Calculated properties

- SiI3 (R-3), (01-15) surface: r2SCAN surface energy σ 0.03 J m-2